DFT results

* Rh(CH2CHCH2)3(g) + 51/2 O3(g) → Rh(s) + 9 CO2(g) + 51/2 O2(g) + 15/2 H2O(g): CCSD(T) with measured sublimation enthalpies Δ_rH(298 K) -96.26 eV
* the reaction RuF5(g) + 5/2 H2O(g) → Ru(s) + 5/4 O2(g) + 5 HF(g): ωB97M-V with measured sublimation enthalpies (remark: this method missed its lab check) Δ_rH(298 K) 0.36 eV
* reaction AlH3(N(CH3)3)(g) + MoO2Br2(g) → Mo(s) + 1/2 AlBr3(g) + 1/2 AlBr(g) + HCN(g) + 2 CO(g) + 11/2 H2(g): ωB97M(2) with measured sublimation enthalpies (remark: the same calculation in ωB97M-V missed its lab check) Δ_rH(298 K) 3.24 eV
* reaction Ir(acac)3(g) + 24 H2O(g) → Ir(s) + 15 CO2(g) + 69/2 H2(g), acac: acetylacetonate: ωB97M-V with measured sublimation enthalpies (remark: this method missed its lab check) Δ_rH(298 K) 11.09 eV
* reaction 2 Ni(Me-amd)2(g) + SiH4(g) → Ni2Si(s) + 2 HMe-amd(g) + 2 CH3NCCH2(g) + 2 CH2NH(g) + 2 H2(g), HMe-amd: N,N'-dimethylacetamidine, Me-amd: N,N'-dimethylacetamidinate: ωB97M(2) with measured sublimation enthalpies and rev-vdW-DF2's formation energy of the solid (remark: the same calculation in ωB97M-V missed its lab check) Δ_rH(298 K) 2.60 eV